{"formula": "Ba3MoO6", "sg": "R-3", "xc": "LDA", "remark": "doubtful: it includes the strain energy of another functional's geometry", "formation energy [eV per atom]": -2.93}
{"formula": "CaFeOTe", "sg": "P21/m", "case": "on the lattice of CaFeOSe", "xc": "r2SCAN", "highest zone-centre vibration of the computed cell [cm⁻¹]": 549.8}
{"formula": "CoNiCuSn2", "sg": "P3m1", "case": "(11-20) biaxial strain, ε_∥ = +2%, ε_⊥ = 0", "xc": "r2SCAN", "density of states within about 0.2 eV of the Fermi level [states/eV per atom]": 0.582, "energy relative to the unstrained cell [meV/atom]": 11.51, "mean in-plane stress, positive in tension [GPa]": 5.577}
{"formula": "CdI2-type VTe2", "case": "strained +2.25% in shear between [1-100] and [11-20]", "xc": "PBEsol+DMFT", "largest lasting moment of a d shell in the paramagnet [μB]": 1.090, "largest instantaneous moment of a d shell [μB]": 2.156, "mass enhancement of the quasiparticles": 2.065}
{"formula": "BaV2O6", "sg": "C2/m", "xc": "PBEsol", "density [g/cm³]": 3.464, "mean distance to the nearest neighbour [Å]": 1.817, "lattice constant a [Å]": 11.72, "lattice constant b [Å]": 3.731, "lattice constant c [Å]": 7.466, "β of the conventional cell [°]": 100.1}
{"formula": "In3Ga2AlAs6", "sg": "P3m1", "xc": "PBEsol", "lowest optical phonon at the zone centre (negative if imaginary) [cm⁻¹]": 30.11, "mean lattice thermal conductivity at 300 K [W/(m K)]": 11.99, "lattice thermal conductivity across the c axis at 300 K [W/(m K)]": 13.85, "mean lattice thermal conductivity at 300 K with a single isotope of each element [W/(m K)]": 12.05}
{"formula": "L12 HfPt3", "sg": "Pm-3m", "case": "-2.25% biaxial strain in the (001) plane, other dimensions held", "xc": "r2SCAN", "mean distance to the nearest neighbour [Å]": 2.770, "shortest distance from Hf to its first shell of neighbours [Å]": 2.770, "longest distance from Hf to its first shell of neighbours [Å]": 2.802}
{"formula": "ZnGaSnSb3", "sg": "Imm2", "xc": "LDA", "calculated band gap [eV]": 0.00}
{"formula": "Ag2ZnPbSe4", "sg": "I-4", "xc": "rMS-RPBEl", "volume [Å³ per atom]": 27.7}
{"formula": "1T-HfSe2", "sg": "P-3m1", "case": "under 1 GPa pressure", "xc": "r2SCAN+D3(BJ)", "remark": "without LO-TO splitting", "highest zone-center phonon frequency [cm⁻¹]": 224}
{"formula": "TeS2", "sg": "R-3m", "xc": "HSE06+D3", "calculated band gap [eV]": 0.83}
{"formula": "ordered Sn0.2Si0.3Ge0.5", "sg": "R3m", "case": "strained +1.5% in shear between [0001] and [1-100]", "xc": "PBEsol", "energy relative to the unstrained cell [meV/atom]": 0.638, "shear stress [GPa]": 0.565}
{"formula": "Rb3Br2Cl", "sg": "Cmcm", "case": "lattice parameters set to Cs3Br2Cl values", "xc": "PBEsol", "remark": "without LO-TO splitting", "highest zone-center phonon frequency [cm⁻¹]": 91}
{"formula": "MgPb3Ga4O10", "sg": "P1", "xc": "SevenNet-0 (machine-learned potential)", "formation energy [eV per atom]": -1.67}
{"formula": "SrPdAuSi2", "sg": "I-4m2", "case": "[110] axis strained uniaxially by +1.2%", "xc": "rev-vdW-DF2", "volume [Å³ per atom]": 19.2}
{"formula": "Au3AsTe4", "sg": "I-42m", "case": "under biaxial strain of +2.25% in the (001) plane", "xc": "r2SCAN", "strain normal to the (001) plane [%]": -3.623}
{"formula": "TaWV2P4", "sg": "Fmm2", "xc": "PBEsol", "resistivity at 300 K [μΩ cm]": 22.8}
{"formula": "Sr2BiCl2", "sg": "I4/mmm", "xc": "r2SCAN", "lowest optical phonon at the zone centre (negative if imaginary) [cm⁻¹]": 40.58}
{"formula": "MoSi2-type Au2Al", "case": "[110] axis strained uniaxially by +1.6%", "xc": "r2SCAN", "lattice constant a [Å]": 3.364, "lattice constant c [Å]": 8.733, "density [g/cm³]": 14.14, "mean distance to the nearest neighbour [Å]": 2.725, "shortest distance from Al to its first shell of neighbours [Å]": 2.725, "longest distance from Al to its first shell of neighbours [Å]": 3.364}
{"formula": "CdGeN2", "sg": "I-42d", "xc": "vdW-DF-cx", "calculated smallest direct gap [eV]": 0.683}
{"formula": "Na2KAt3", "sg": "P-3m1", "xc": "r2SCAN", "volume [Å³ per atom]": 40.4}
{"formula": "kotulskite (PdTe)", "sg": "P63/mmc", "case": "-0.75% uniaxial strain along [0001]", "xc": "r2SCAN", "density of states within about 0.2 eV of the Fermi level [states/eV per atom]": 0.512, "energy relative to the unstrained cell [meV/atom]": 0.347, "uniaxial stress, positive in tension [GPa]": -0.744}
{"formula": "Hf2Ti2GeSi", "sg": "P4mm", "xc": "r2SCAN", "remark": "without LO-TO splitting", "highest zone-center phonon frequency [cm⁻¹]": 355}
{"formula": "Ca4Al3CoO10", "sg": "C2", "xc": "HSE06", "remark": "doubtful: it includes the strain energy of another functional's geometry", "energy of mixing from Ca2Al2O5 and Ca2Co2O5 in the Ima2 structure [meV/atom]": 2.673}
{"formula": "KTlSe2", "sg": "I4/mcm", "xc": "r2SCAN+D3(BJ)", "volume [Å³ per atom]": 28.4}
{"formula": "Sc3As2S", "sg": "P-3m1", "case": "under biaxial strain of +2.4% in the (0001) plane", "xc": "PET-OMAD-S (machine-learned potential)", "lowest optical phonon at the zone centre (negative if imaginary) [cm⁻¹]": 118.7}
{"formula": "H2InI2Br3", "sg": "P1", "xc": "r2SCAN+D4", "formation energy [eV per atom]": -0.64}
{"formula": "B4NAs2Bi", "sg": "I-4", "xc": "r2SCAN", "mean electron effective mass [electron masses]": 0.34}
{"formula": "Sc2PBi", "sg": "P63/mmc", "case": "at 1.5 GPa", "xc": "LDA", "density of states within about 0.2 eV of the Fermi level [states/eV per atom]": 0.633}
{"formula": "RbSnH2", "sg": "C2", "xc": "r2SCAN", "volume [Å³ per atom]": 29.3}
{"formula": "ScO", "sg": "P6_3/mmc", "xc": "MS-B86bl", "density of states within about 0.2 eV of the Fermi level [states/eV per atom]": 0.325}
{"formula": "GaPSSe3", "sg": "P1", "case": "under biaxial strain of +1.5% in the (001) plane", "xc": "AM05", "volume [Å³ per atom]": 26.2}